Task: estimate the optPBE-vdW result for BaCuGa<sub>3</sub> (I4mm).
Answer: DOS near E<sub>F</sub> (about ±0.2 eV) 0.431 states/eV per atom